Simulation summary

Q: What does HSE06 give for SrCa2Au (space group Pnma) (remark: doubtful: it includes the strain energy of another functional's geometry)?
A: The formation energy per atom is -0.42 eV atom⁻¹.

Q: What does PBEsol give for TiTa4Mn5 (space group P4/mmm)?
A: The formation energy per atom is -0.29 eV atom⁻¹.

Task: estimate the r2SCAN+D3(BJ)-ATM result for Lu2TiO5 (space group Cmcm).
Answer: formation energy per atom -3.66 eV atom⁻¹

Task: estimate the r2SCAN result for Cu4CoSn2S7 (space group C2) (remark: not the ground state).
Answer: formation energy per atom -0.47 eV atom⁻¹